First-principles data

clean W(110), reaction Hf(OtBu)4 → C16H35HfO4* + H* (by C-H scission; Hf(OtBu)4 = tetrakis(tert-butoxo)hafnium) at a full inhibitor layer of ethanol (bound by EtOH → C2H5O* + ½ H2; 6.7 per nm²), less one molecule per cell,, supercell area of 1.48 nm²; r2SCAN+rVV10 (remark: an unconfirmed saddle; the inhibitors move aside, over an unknown barrier; the reference layer relaxed to a lower form); qB(reacting W, TS) from Bader charge analysis 0.26 e; qB(reacting C, TS) from Bader charge analysis -0.24 e; qB(reacting H, TS) from Bader charge analysis -0.15 e